Computed values

c-In2O3, O–Hf complex (O_i–Hf_In), charge 0, spin 1/2, on the In site with 6 O at a mean 2.19 Å, about C1 symmetry, nucleus: O with 1 Hf at 2.07 Å, 1 O at 2.09 Å and 2 In at 2.09 to 2.19 Å, 2.09 Å from the atom with the most spin | r²SCAN on HSE06 geometries (remark: this charge is never the stable one) | oxygen-17 quadrupole coupling constant (QCC): -3.74 MHz | Voronoi spin population of the atom: 0.390 electrons
H3O⁺-mediated Ti–O bond hydrolysis in Ti(OH)3–OTi(OH)3 (TiO2 cluster model) in aqueous solution, hydrolytic pathway, 1 M etchant, 6 added explicit waters | PBE0-D3(BJ)/SMD//B3LYP-D4 (remark: this method missed its lab check; the metal has fewer neighbors than in many solids, so may react far more easily than its film; the metal may hold too few waters; ωB97M-V's barriers on metals are below measured ones; forms with a further bridge, which can be much lower, were left out) | Gibbs free energy of activation ΔG‡ at 25 °C for the greatest climb from the reactants or any previously reached minimum: 50.4 kJ/mol | log10 of the per-bond transition state theory rate in s⁻¹ at 25 °C in 1 M etchant: 4.0
W(110)/m-HfO2(010)/W(110) (+5.6 O/nm²), Hf atom (bonded to 8 O at 2.01 to 2.36 Å; bonded to the added O; 3.1 Å into the monoclinic HfO2(010) from the electrode's outer plane) at interstitial O (1.3 Å outside the electrode's outer plane) in a stack | r²SCAN ΔSCF (remark: atoms' shifts narrowly missed their lab check; one small model of the interface; a final state screened by an electron from the metal, up to 1 eV under the poorly screened one; the frozen core made Hf's shifts 21% too large in test molecules) | Hf 4f BE shift vs. the same atom without the defect: 0.56 eV
In-Ga-Zn oxide (amorphous, 4:1:1 metal atomic ratio), O atom (of a hydroxyl; neighbours In at 2.15 Å (which has 6 O), In at 2.16 Å (5 O); H at 0.978 Å; 0.98 Å from the defect) at interstitial H (charge -1; as a hydroxyl; nearest metals In at 2.6 Å, In at 2.7 Å, In at 2.8 Å, Zn at 3.2 Å and In at 3.2 Å) | r²SCAN (remark: not checked against measurements; a learned potential made the glass; it may ionize in a larger cell; metals trap two of the electrons, and in HSE06 such forms are almost never as stable as charge +1; without the cell's charged background, about 0.2 eV higher per unit of positive charge; with the core hole its sign may differ) | initial-state ΔBE(O 1s) vs. the O mean in the defect-free film: 0.64 eV | O 1s binding energy shift in the initial-state approximation, relative to the same atom without the defect: 0.26 eV
reaction in which H2SO5 in water oxidizes the germanium–silicon bond of the SiGe model cluster GeH(SiH3)2-SiH3, 3 more explicit waters, c(etchant) = 1 mol/L, etchant preassembled, oxidation in one step | r²SCAN-D4/SMD//B3LYP-D4 (remark: this method missed its lab check; the change with temperature is unreliable; ωB97M-V's barriers for Ge and SiGe are far above those from measured etch rates) | decadic logarithm of the Eyring–Polanyi rate per bond in s⁻¹ at 80 °C with the pre-formed etchant complex at 1 mol dm⁻³: 0.4 | decadic logarithm of the Eyring–Polanyi rate per bond in s⁻¹ at 130 °C with the pre-formed etchant complex at 1 mol dm⁻³: 0.9
(Na, Sc)-codoped w-ZnO with Na on 8.33% and Sc on 8.33% of cation sites, zero pressure, single Zn40Na4Sc4O48 SQS realization, lowest switching path found with all atoms free to move independently, 48 f.u. | r²SCAN+rVV10 | volume per cation site (TS): 23.05 Å3 | ratio of lattice constants c/a at the transition state: 1.286 | calculated band-gap energy (at the transition state): 1.50 eV
AlN(10-10) whose top Al and N atoms carry one NH2 and one H respectively, after Br has displaced 4.3 NH2 per nm², simulation cell with a 0.93 nm² cross-section parallel to the surface | HSE06//r²SCAN+rVV10 | valence-band maximum (VBM) of the upper half-slab on the absolute vacuum scale: -6.87 eV | conduction band minimum of the slab's upper half relative to vacuum: -1.43 eV
m-HfO2, vacancy–Si complex (V_O–Si_Hf), 3-coordinate O site, mean O–Hf bond length 2.08 Å, spin-only moments 1 μB (charge +1) and 0 μB (charge 0), charge +1 in a higher-lying local minimum | HISS (remark: one charge is never the lowest (negative U); the host also self-traps holes; such barriers missed their lab check, and real ones can be far lower) | classical hole capture barrier at charge 0 from the configuration coordinate diagram: 1.23 eV | Marcus hole-capture barrier, q = 0: 0.92 eV
initially clean Si(111)-(2×2) adatom–rest-atom surface after adsorption of 3.9 I atoms per nm², removal of one surface atom as SiI2(g), simulation cell with a 1.53 nm² cross-section parallel to the surface | RPBE//r²SCAN+rVV10 (remark: not checked against measurements; a rebuilt layer, which a real surface needn't reach; an upper bound) | lowest removal energy found among the sites, with any ligands supplied by the surface: 3.76 eV
orthorhombic Si2N2O (Cmc21), sinoite structure, axes c < b < a, shear on (100) along [001], other stresses relaxed | RPBE | true shear stress at a shear strain of 34.1%: 17.1 GPa | true shear stress at a shear strain of 35%: 15.4 GPa
the intermediate in the aqueous cleavage of the Si-N bond of Si(NH2)3-NH2 (a cluster model of silicon nitride) by HF2⁻, 4 further explicit waters, etchant at 1 mol/L, associative path; at this point: adduct | B3LYP-D4/C-PCM | Si(central)–N(leaving) bond length: 2.014 Å | silicon–fluorine distance in the new bond: 1.723 Å | new bond–leaving group bond angle: 178 deg
a-SiOₓ (x = 1.75, Si40O70 model), reaction Si-O + H2 → Si-H + H-O of one molecule with one Si-O bond, transition structure for scission of a representative 1.62 Å bond in a 125° Si–O–Si bridge, target Si bound to 4 O, departing O to 2 Si | r²SCAN+rVV10 (remark: the glass is a bond-switching model) | Bader atomic charge Q of the attacked silicon centre: 3.22 e | leaving O Bader charge: -1.56 e | atoms-in-molecules (AIM) net charge of the molecule's attacking hydrogen: -0.61 e | Bader effective charge of the H atom that undergoes transfer: 0.58 e
CO on TiN(111) capped by 1 ML F in the N lattice sites of the next layer, non-dissociative adsorption, θ = 1.08 nm⁻² | r²SCAN+rVV10 (remark: an idealized termination; a bond of the surface opens) | d_min(O_ads-Ti_surf): 2.14 Å | d_min(C_ads-Ti_surf): 1.87 Å | largest-magnitude change in C-O bond length on adsorption (signed): 0.153 Å
perovskite BaTiO3:Na,Nb (2 Na_Ba + 2 Nb_Ti per 8 f.u.), monoclinic Cm, one special quasirandom structure, stress-free, pseudocubic axes a ≤ b ≤ c | DFT-LDA (remark: the same calculation in PBEsol on the r2SCAN+rVV10 structure missed its lab check) | aa component of the electronic dielectric tensor: 6.17 | clamped-ion permittivity along the b axis: 6.17 | high-frequency relative permittivity parallel to the c axis: 5.78
In-Ga-Zn oxide (amorphous, 1:3:6 metal atomic ratio), Zn atom (bonded to 4 O; 3.30 Å from the defect) at interstitial H (charge +1; as a hydroxyl; nearest metals Zn at 2.2 Å, Zn at 2.4 Å, Ga at 2.4 Å, In at 2.7 Å and Zn at 2.8 Å) | r²SCAN (remark: not checked against measurements; a learned potential made the glass; without the cell's charged background, about 0.2 eV higher per unit of positive charge; with the core hole its sign may differ) | initial-state ΔBE(Zn 1s) vs. the Zn mean in the defect-free film: 0.40 eV | Zn 1s binding energy shift in the initial-state approximation, relative to the same atom without the defect: 0.02 eV
Sn diffusion along the Rh(111)/O-terminated α-quartz SiO2(0001) coincidence interface, 13:4 heterointerface supercell, azimuthal angle 13.9°, misfit strain of -1.5% and -1.5% accommodated in SiO2 | r²SCAN (remark: this method missed its lab check; an idealized interface; metastable, as the host can rebuild around the defect) | ΔE_seg (reference: most stable solute site in bulk Rh, negative = segregation favored): -0.92 eV